{"compound": "breakdown of CNH2 already adsorbed on molybdenum (110) into NH2* and adsorbed C", "method": "rev-vdW-DF2", "remark": "this method missed its lab check", "ETS − EIS, with the adsorbed reactant as initial state [eV]": 1.04}
{"compound": "Y,Gd-codoped polar orthorhombic (Pca2_1) HfO2 with Y on 3.12% and Gd on 3.12% of the cation sites and compensating vacancies on 1.56% of the O sites", "system": "stress-free, one quasi-random Hf30YGdO63 cell", "method": "r²SCAN", "remark": "not checked against measurements", "tr(ε∞)/3": 4.65}
{"compound": "surface reaction cyclo[C(CH2CH3)CH2CH2CH2CH](ads) → cyclo[C(CH2CH3)CH2CH2CHCH](ads) + H(ads) on NiSi(111) with mixed Ni/Si termination", "method": "optB88-vdW//rev-vdW-DF2", "remark": "not checked against measurements", "reaction energy at infinite separation of the adsorbed species [eV]": -0.61}
{"compound": "gas-phase reaction Hf(N(CH3)2)3Cp → HfH(N(CH3)2)2Cp + CH3NCH2", "method": "transition-state theory on PBE0-D3(BJ) with Lindemann falloff", "remark": "the same calculation in ωB97M-V missed its lab check on main-group rates", "log10 of the rate coefficient in s⁻¹ at 300 °C with N2 as bath gas at 100 Pa": -5.9}
{"compound": "gas-phase dissociative ionization e⁻ + 1,2,4,5-C6H2F4 → C6HF4⁺ (SMILES Fc1[c]c(F)c(F)cc1F) + H + 2 e⁻", "system": "parent molecule: 1,2,4,5-tetrafluorobenzene", "method": "ωB97M-V//ωB97X-D3(BJ)", "remark": "a ground state's spin is unsure; spin-contaminated", "0 K thermochemical limit for the reaction [eV]": 14.43}
{"compound": "diamond cubic Si", "space_group": "Fd-3m", "system": "Be on Si's site, charge -1, spin 1/2, about C3v symmetry, nucleus: Si with 1 Be at 2.20 Å and 3 Si at 2.35 to 2.37 Å, 3.65 Å from the atom with the most spin, mean of 3 alike", "method": "HSE06", "remark": "probably depends on the cell's size", "net unpaired spin inside the atomic Voronoi polyhedron [electrons]": 0.025, "local p-channel spin population (PAW-sphere projection) [electrons]": 0.010, "integrated d spin density inside the atomic PAW sphere [electrons]": 0.002}
{"compound": "bare (110) face of RuAl", "system": "surface Ru atom (bonded to H, 6 Al and 4 Ru, and to C of the adsorbate; level with the adsorbate-free surface's top heavy atom; one of 2 alike) beside intact adsorbed CoCp2, coverage 1.00 per nm²", "method": "r2SCAN+rVV10", "remark": "partly dissociated, with a bond stretched by over 18%; at best metastable, as a reacted form is lower", "d_Ru-H [Å]": 1.81, "shortest Ru-Al bond distance [Å]": 2.51, "longest Ru–Al bond length [Å]": 2.70, "minimum Ru–Ru bond length [Å]": 2.93, "largest bond length d(Ru–Ru) [Å]": 3.01, "distance from surface Ru to the bonded C atom of the adsorbate [Å]": 2.10}
{"compound": "dissociation step *CH3NH → *CH3 + *NH on the (111) facet of Ir", "method": "rev-vdW-DF2", "remark": "not checked against measurements", "reaction energy at infinite separation of the adsorbed species [eV]": -0.28}
{"compound": "freestanding HfO2 membrane with (001) faces and 6 cation layers, derived from the polar oIII polymorph (Pca2_1)", "system": "polar axis c, 1×2 cell, with 2 × (OH⁻ added on the positive face and H⁺ added on the negative face), doped with 1 Ce for Hf per 52 Å² cell, dopants in the outermost cation layer at the polarization's negative face", "method": "PBEsol on r2SCAN+rVV10 geometries", "remark": "not checked against measurements", "solution energy (taking up fluorite CeO2 and giving off monoclinic HfO2) [eV per Ce]": -0.464}
{"compound": "gas-phase dissociation GeMe(NH2)2 → GeMe(NH2) + NH2", "method": "B2GP-PLYP-D3(BJ)//ωB97X-D3(BJ)", "remark": "not checked against measurements", "bond strength (BDE, 0 K) [eV]": 1.88}
{"compound": "amorphous InGaZn4O7 with an amorphous Al2O3 overlayer", "system": "O atom (bonded to 1 Al at 1.74 Å and 2 In at 2.09 to 2.14 Å; 2.3 Å into the amorphous InGaZn4O7 from the interface) in a stack", "method": "r2SCAN ΔSCF on HSE06 geometries", "remark": "atoms' shifts narrowly missed their lab check; one small model of the interface", "O 1s chemical shift from the average binding energy in the bulk-like region of the amorphous InGaZn4O7 [eV]": 0.03}
{"compound": "Mg-substituted polar orthorhombic ZrO2 with Mg on 3.12% of cation sites and 1.56% of the O sites vacant to compensate it", "system": "(001) film at +1% biaxial strain, one quasi-random Zr31MgO63 cell, lowest unconstrained path found for polarization reversal in 32 formula units", "method": "r²SCAN", "remark": "not checked against measurements; the path passes a structure below both polar states; its saddle is one of uniform reversal", "activation barrier for ferroelectric switching [meV per formula unit]": 22.3}